## rubidium tetrabromopalladate(II) (Rb2PdBr4) [I4/mmm, #139]
PET-OMAD-S (machine-learned potential) results
mean atomic volume: 36.6 A^3/atom